Simulation summary

Crystal & Space group & System & Method & Remark & Result \\
\hline
Ba2LaRuO6 & R-3 & Sn substituting for Ru, 1 in 4 & PBEsol+DMFT & not the ground state & largest lasting moment of a d shell in the paramagnet 2.123 μB; largest instantaneous moment of a d shell 2.517 μB \\
L12 Pd$_3$Mn & - & (111) slab, film thickness 4.4 Å & PBEsol+DMFT & - & largest lasting moment of a d shell in the paramagnet 4.197 μB; largest instantaneous moment of a d shell 4.262 μB \\
Ni$_5$Fe$_4$ & I4/mmm & (100) slab, film thickness 3.8 Å & PBEsol+DMFT & - & largest lasting moment of a d shell in the paramagnet 2.732 μB; largest instantaneous moment of a d shell 2.888 μB \\
CuIrTi$_6$ & Pm$\bar{3}$ & - & PBEsol+DMFT & - & largest lasting moment of a d shell in the paramagnet 0.242 μB; largest instantaneous moment of a d shell 1.654 μB; mass enhancement of the quasiparticles 1.234 \\
Pd$_5$CoAs & P4/mmm & neutral arsenic vacancy (VAs), calculated in a cell of 28 atoms & PBEsol+DMFT & - & largest lasting moment of a d shell in the paramagnet 1.900 μB; largest instantaneous moment of a d shell 2.001 μB \\
TiSrBaS$_4$ & P2$_1$/m & - & PBEsol+DMFT & - & largest lasting moment of a d shell in the paramagnet 0.000 μB; largest instantaneous moment of a d shell 1.452 μB \\
RhCoNb$_6$ & Pm$\bar{3}$ & - & PBEsol+DMFT & - & largest lasting moment of a d shell in the paramagnet 0.329 μB; largest instantaneous moment of a d shell 1.735 μB; mass enhancement of the quasiparticles 1.245 \\
CaMnNiP2 & I-4m2 & (100) surface, 5.7 Å film & PBEsol+DMFT & - & largest lasting moment of a d shell in the paramagnet 2.616 μB; largest instantaneous moment of a d shell 2.966 μB \\